Formula, Functional, Remark, "Upper-bound log10 k(p→∞) at 200 °C, with k in s⁻¹", "Upper-bound log10 k(p→∞) at 300 °C, with k in s⁻¹", "Upper-bound log10 k(p→∞) at 400 °C, with k in s⁻¹"
gas-phase reaction LaMeCl2 → LaCl2 + Me, a collision-limit estimate on r2SCAN-D4//PBE0-D3(BJ), not checked against measurements, -11.5, -6.6, -3.1